First-principles data

| crystal | symmetry | system | theory | remark | Franck-Condon photoionization energy for hole release from charge +1 [eV] |
|---|---|---|---|---|---|
| monoclinic HfO2 | P21/c | Pb on Hf's site, net spin 1 μB at charge +1 and 0 μB at charge 0 | HSE06 hybrid DFT | the host also self-traps holes; such energies were too low in their lab check | 1.42 |